crystal	space group	system	functional	remark	result
(benzene)(1,3-cyclohexadiene)ruthenium adsorbed on amorphous SiO2 with 4.1 OH per nm²	-	molecular adsorption, coverage 0.69 nm⁻²	r2SCAN+rVV10	one small patch, and a learned potential made the glass; the surface is metastable, as it has a lower form	shortest adsorbate-surface Ru(ads)···H(surf) contact (non-bonded) 2.70 Å; maximum change in Ru–C bond length upon adsorption 0.039 Å
amorphous form of InGaZnO$_{4}$	-	O atom (bonded to 3 In; to 2 In and 1 Zn without the defect; 2.19 Å from the defect) at an O vacancy holding two H (charge +2; as one H on metal and a hydroxyl; the missing O was bonded to 3 In; nearest metals In at 2.0 Å, In at 2.1 Å, In at 2.3 Å, Zn at 3.1 Å and In at 3.2 Å)	LAK on r2SCAN geometries	such values missed their lab check; a learned potential made the glass	oxygen-17 quadrupolar coupling C_Q 5.10 MHz
Cu3Mn surface alloy on Cu(111), confined to the top layer	-	-	r2SCAN+rVV10	the added element's arrangement is assumed	workfunction 4.67 eV
isolated Na⁰–Se⁰ atom pair	-	state: lowest found, ratio: interaction energy / unscreened nuclear repulsion energy	scalar-relativistic r2SCAN	not checked against measurements	V(r)/[Z₁Z₂e²/(4πε₀r)] at a separation of 0.2 Å 0.267; V(r)/[Z₁Z₂e²/(4πε₀r)] at a separation of 0.25 Å 0.211; V(r)/[Z₁Z₂e²/(4πε₀r)] at a separation of 0.3 Å 0.166; V(r)/[Z₁Z₂e²/(4πε₀r)] at a separation of 0.35 Å 0.131; V(r)/[Z₁Z₂e²/(4πε₀r)] at a separation of 0.4 Å 0.105; V(r)/[Z₁Z₂e²/(4πε₀r)] at a separation of 0.45 Å 0.0856
Si(111), H-capped at every top Si atom, with Br in place of 0.9 H per nm²	-	removal of one surface atom as SiBr(g), periodic surface cell, 1.15 nm² in area	rev-vdW-DF2//r2SCAN+rVV10	not checked against measurements; an upper bound	removal energy of the most easily removed site found, with surface species providing any ligands 5.84 eV
m-HfO$_{2}$ (100) slab in vacuum (P21/c, 6 cation layers)	-	both surfaces substituted, each with 1 × (3 O → 2 N) per 27 Å²	one-shot HSE06 on r2SCAN+rVV10 orbitals and geometries	not checked against measurements; the k-mesh can miss a band edge	ionisation energy on the higher-vacuum-level side 6.15 eV; lower of the two faces' vacuum levels minus the valence band edge energy 6.04 eV; χ (face with higher E$_{vac}$) 2.59 eV; electron affinity of the surface with the lower vacuum level 2.48 eV; calculated band gap (counting any surface states) 3.56 eV
OsAl	Pm-3m	interstitial H, most stable site, H next to 2 Os and 2 Al, H taken from H2 gas	r2SCAN	not checked against measurements	dissolution energy neglecting zero-point vibrations 0.58 eV; E$_{sol}$ (with ZPE) 0.69 eV
clean Ru(0001) surface	-	recoil ejection of Ru from the surface, outermost Ru atom (9 Ru–Ru bonds to the surface) given a recoil energy of 8.643 eV along the outward normal, 0.76 nm² cell, 0 K, single trajectory	r2SCAN molecular dynamics	-	height gained by the ruthenium atom after 14.32 fs 0.57 Å; height gained by the ruthenium atom after 26.45 fs 1.01 Å; height gained by the ruthenium atom after 42.33 fs 1.55 Å; height gained by the ruthenium atom after 60.51 fs 2.08 Å; height gained by the ruthenium atom after 78.39 fs 2.52 Å; height gained by the ruthenium atom after 104.54 fs 3.05 Å
a-Si$_{3}$N$_{4}$ with an areal density of 4.3 per nm² for NH$_{2}$ and 4.3 per nm² for NH	-	bis(cyclopentadienyl)dimethylhafnium adsorbed on a full inhibitor layer of butanal (bound by butanal → C4H8O*; 0.9 per nm²), 1.16 nm² of surface per supercell	ωB97M-V//r2SCAN+rVV10	not checked against measurements; one patch of a glass that a learned potential made; the slab has a lower form	molecular ΔE$_{ads}$ (negative for binding) -1.01 eV
bare TiN(100) slab	-	reaction Ru(EtCp)2 → C14H17Ru* + H* (by C-H scission, on the surface's metal atoms; Ru(EtCp)2 = bis(ethylcyclopentadienyl)ruthenium) at a full inhibitor layer of 1,2,4-triazole (bound by triazole → C2H2N3* + ½ H2; 5.6 per nm²), 1.78 nm² of surface per supercell	optB88-vdW//r2SCAN+rVV10	not checked against measurements; from a constrained structure, not a true saddle	saddle-point energy relative to the isolated reactants 2.62 eV; ΔE‡ (from the adsorbed state) 3.81 eV; transition-state destabilization by the inhibitor (positive if raised), inhibited minus uninhibited surface at their respective best sites 2.41 eV
a-InZnO (In:Zn = 1:3)	-	O atom (bonded to 2 In and 2 Zn; 3.39 Å from the defect) at an O vacancy holding two H (charge +2; as one H on metal and a hydroxyl; the missing O was bonded to 1 In and 3 Zn; nearest metals Zn at 1.9 Å, Zn at 1.9 Å, In at 2.4 Å, Zn at 2.5 Å and Zn at 3.0 Å)	HSE06 on r2SCAN geometries	such values missed their lab check; a learned potential made the glass; the sign means little, as η is near 1	oxygen-17 quadrupolar coupling C_Q 2.14 MHz
beta-Ga2O3	C2/m	Si on Ga's site next to interstitial O, in its lowest form at each charge	r2SCAN	not checked against measurements	relaxation volume in charge state -1 with the Fermi level at the valence band maximum 6.4 Å3; relaxation volume at charge -1, Fermi level at the bottom of the conduction band -0.9 Å3; biaxial strain coefficient of the formation energy ((001) plane, tensile strain positive) in charge state -1, Fermi energy at the valence-band maximum -109 meV/%; strain sensitivity of the charged-state formation energy at the VBM, q = -1, uniaxial tensile stress along [100], signed per unit tensile strain -3 meV/%
amorphous In-Ga-Zn-O (In:Ga:Zn = 1:3:2)	-	O atom (bonded to 2 Ga and 1 Zn; 3.85 Å from the defect) at interstitial H (charge +1; as a hydroxyl; nearest metals Zn at 2.4 Å, Ga at 2.4 Å, In at 2.7 Å, Zn at 3.1 Å and In at 3.1 Å)	r2SCAN	such values missed their lab check; a learned potential made the glass	oxygen-17 quadrupolar coupling C_Q 5.37 MHz; electric field gradient asymmetry parameter 0.55
CH$_{3}$N* → CH$_{2}$N* + H* on C49 TiSi$_{2}$(021) (Si-terminated, a < c < b setting)	-	-	harmonic transition-state theory on r2SCAN+rVV10//rev-vdW-DF2	the same calculation in rev-vdW-DF2 missed its lab check on barriers	log10 of the forward rate coefficient in s⁻¹ at 200 °C 4.0; log10 of the forward rate coefficient in s⁻¹ at 300 °C 5.5; log10 of the forward rate coefficient in s⁻¹ at 400 °C 6.6; log10(k$_{rev}$/s⁻¹) at 300 °C, per site at unit coverages 6.4
bare Mo(110)	-	surface Mo atom (bonded to 10 Mo, and to N of the adsorbate; 0.1 Å above the adsorbate-free surface's top heavy atom; one of 2 alike) beside the adsorbed product of the step SiMe3(NMe2) → SiMe3* + NMe2*, coverage 0.89 per nm²	r2SCAN on r2SCAN+rVV10 geometries	the product may have lower forms	Mo Bader charge (ground state) 0.25 e; Bader charge on Mo in the core-hole state, including the charge of the hole -0.19 e
wurtzite Al$_{0.83}$Sc$_{0.17}$N with 16.7% Ga on the cation sublattice	-	stress-free, Al$_{32}$Sc$_{8}$Ga$_{8}$N$_{48}$ SQS supercell, one configuration, monodomain	PBEsol	the same calculation in r2SCAN+rVV10 missed its lab check	d33 10.2 pm/V; d31 -4.1 pm/V; d15 -3.3 pm/V; piezoelectric strain coefficient d33,f of a laterally clamped film, along c 6.61 pm/V